DFT results

When NiAl (Pm-3m) (in shear on (110) along [1-11], other stresses relaxed) is calculated with PBEsol, the true shear stress at a shear strain of 35% is 9.25 GPa, the true shear stress at a shear strain of 36.8% is 9.05 GPa and the true shear stress at a shear strain of 38.5% is 8.77 GPa. When hexagonal Si3N4 (P63/m, no. 176) (β-Si3N4-type structure, in shear on (11-20) along [0001], other stresses relaxed) is calculated with RPBE, the true shear stress at a shear strain of 1.4% is 1.40 GPa, the true shear stress at a shear strain of 3.5% is 3.50 GPa, the true shear stress at a shear strain of 7% is 6.91 GPa, the true shear stress at a shear strain of 10.5% is 10.2 GPa, the true shear stress at a shear strain of 14% is 13.2 GPa and the true shear stress at a shear strain of 17.5% is 15.9 GPa. We ran PBEsol on Ru (P63/mmc) (in shear on (0001) along [1-100], other stresses relaxed) and found that its true shear stress at a shear strain of 17.5% is 10.1 GPa. When Au (Fm-3m) (in shear on (001) along [100], other stresses relaxed) is calculated with RPBE (remark: so low a stress is rough, and there may be a later peak), the true shear stress at a shear strain of 1.4% is 0.30 GPa, the true shear stress at a shear strain of 3.5% is 0.66 GPa, the true shear stress at a shear strain of 5.2% is 0.83 GPa, the true shear stress at a shear strain of 6.1% is 0.86 GPa, the true shear stress at a shear strain of 7% is 0.85 GPa and the true shear stress at a shear strain of 10.5% is 0.69 GPa. When hexagonal AlN (P63mc, no. 186) (wurtzite structure, in shear on (0001) along [1-100], other stresses relaxed) is calculated with PBEsol, the true shear stress at a shear strain of 1.4% is 1.55 GPa, the true shear stress at a shear strain of 3.5% is 3.86 GPa, the true shear stress at a shear strain of 7% is 7.51 GPa, the true shear stress at a shear strain of 10.5% is 10.8 GPa, the true shear stress at a shear strain of 14% is 13.5 GPa and the true shear stress at a shear strain of 17.5% is 15.7 GPa. We ran RPBE on CoSi2 (Fm-3m) (fluorite-type structure, in shear on (111) along [-1-12], other stresses relaxed) (remark: past the first instability in r2SCAN) and found that its true shear stress at a shear strain of 14% is 5.20 GPa, its true shear stress at a shear strain of 17.5% is 6.26 GPa, its true shear stress at a shear strain of 21% is 7.84 GPa, its true shear stress at a shear strain of 24.5% is 9.85 GPa, its true shear stress at a shear strain of 28% is 12.1 GPa and its true shear stress at a shear strain of 31.5% is 14.5 GPa. We ran PBEsol on hexagonal ZrB2 (P6/mmm, no. 191) (AlB2-type structure, in shear on (0001) along [1-100], other stresses relaxed) (remark: past the first instability in r2SCAN) and found that its true shear stress at a shear strain of 24.5% is 43.5 GPa, its true shear stress at a shear strain of 28% is 43.9 GPa and its true shear stress at a shear strain of 31.5% is 42.5 GPa. When cubic Mo (Im-3m, no. 229) (in shear on (110) along [1-11], other stresses relaxed) is calculated with RPBE, the true shear stress at a shear strain of 1.4% is 1.75 GPa, the true shear stress at a shear strain of 3.5% is 4.36 GPa, the true shear stress at a shear strain of 7% is 8.33 GPa, the true shear stress at a shear strain of 10.5% is 11.6 GPa, the true shear stress at a shear strain of 14% is 13.8 GPa and the true shear stress at a shear strain of 17.5% is 14.9 GPa. When hexagonal SiC (P63mc, no. 186) (4H polytype, in shear on (11-22) along [11-2-3], other stresses relaxed) is calculated with RPBE, the true shear stress at a shear strain of 21% is 39.5 GPa, the true shear stress at a shear strain of 24.5% is 45.0 GPa, the true shear stress at a shear strain of 28% is 49.2 GPa, the true shear stress at a shear strain of 29.8% is 50.8 GPa, the true shear stress at a shear strain of 31.5% is 51.2 GPa and the true shear stress at a shear strain of 32.4% is 50.4 GPa. We ran r2SCAN on an ordered alloy with In substituting for 1 of 2 Ga atoms in GaN (P63mc, no. 186) (wurtzite structure, neutral GaInN2 cell of symmetry P3m1, In fills whole (0001) planes, in shear on (10-10) along [-12-10], other stresses relaxed) and found that its true shear stress at a shear strain of 21% is 11.8 GPa, its true shear stress at a shear strain of 24.5% is 12.3 GPa, its true shear stress at a shear strain of 28% is 12.3 GPa and its true shear stress at a shear strain of 31.5% is 11.2 GPa. When cubic InP (F-43m, no. 216) (under a constant hydrostatic pressure of 4 GPa, in shear on (111) along [11-2], other stresses relaxed, stress and strain counted from the hydrostatic state) is calculated with PBEsol, the true shear stress at a shear strain of 21% is 3.05 GPa, the true shear stress at a shear strain of 24.5% is 3.21 GPa, the true shear stress at a shear strain of 28% is 3.25 GPa and the true shear stress at a shear strain of 31.5% is 3.16 GPa. We ran PBEsol on cubic C (Fd-3m, no. 227) (under a constant hydrostatic tension of 2 GPa, in shear on (111) along [11-2], other stresses relaxed, stress and strain counted from the hydrostatic state) and found that its true shear stress at a shear strain of 21% is 78.4 GPa, its true shear stress at a shear strain of 24.5% is 84.5 GPa, its true shear stress at a shear strain of 28% is 88.8 GPa, its true shear stress at a shear strain of 31.5% is 91.8 GPa, its true shear stress at a shear strain of 33.2% is 90.8 GPa and its true shear stress at a shear strain of 34.1% is 88.1 GPa.